formula  space group  case  method  remark  density of states within about 0.4 eV of the Fermi level [states/eV per atom]
AlGa3N3P  P3m1, trigonal  point defect O_N (next to 1 Al and 3 Ga), sublattice concentration 1/12  DFT-PBEsol  -  0.101
W2TaN3  P-6m2, hexagonal  point defect F_N (next to 6 W), sublattice concentration 1/12  DFT-PBE  -  0.374
W3NbSe8  Pmm2, orthorhombic  -  DFT (LDA)  doubtful  0.267
CoNiSi4  R-3m  -  SCAN  -  0.170